Calculated properties

gas-phase dissociative electron attachment e⁻ + tBuF → tBu⁻ + F, parent molecule: tert-butyl fluoride
functional: ωB97M-V//ωB97X-D3(BJ)
remark: not checked against measurements
minimum energy thermochemically required for the reaction at 0 K: 5.12 eV

gaseous MnF4, name: manganese tetrafluoride
functional: CCSD(T)//ωB97X-D3(BJ)
remark: not checked against measurements; a large triples correction; spin-contaminated
vertical ionization energy: 12.92 eV
negative-ion vertical detachment energy: 6.74 eV

4H-SiC (P63mc), vacancy of C next to a vacancy of C, in its lowest form at each charge
functional: HSE06
remark: not checked against measurements
minimum principal component of the elastic dipole tensor, charge state +1, Fermi level at the valence band maximum (positive for expansion): -23.8 eV
middle of the three eigenvalues of the elastic dipole P, charge state q = +1, Fermi level pinned at the VBM, P > 0 for expansion: -1.7 eV
maximum eigenvalue of the elastic dipole tensor Pij for q = +1 and EF = E_VBM (positive = expansive): 12.4 eV

diamond cubic Si (Fd-3m), interstitial Nb, charge +2, spin 3/2, about Td symmetry, nucleus: Nb with 10 Si at 2.49 to 2.79 Å, part of the defect and with the most spin
functional: PBEsol on HSE06 geometries
remark: transition-metal guests' couplings missed their lab check; sensitive to the k-mesh; much of the isotropic part may be the PAW potential's error; the PAW potential put a test molecule's isotropic part far off; the orbital term is left out, and may be large
isotropic hyperfine parameter a(⁹³Nb): -18.6 MHz